Task: estimate the r²SCAN+rVV10 result for a top Sr atom (originally bonded to 7 F) carrying 2 CO on (111) surface of SrF$_2$ (simulation cell with a 1.29 nm² cross-section parallel to the surface) (remark: a state may be metastable).
Answer: QTAIM charge of the Sr atom 1.72 e, total ligand charge by Bader partitioning -0.02 e, Δz(Sr), outward positive 0.58 Å, d$_{min}$(Sr–surface) 2.42 Å and number of remaining Sr–surface bonds 7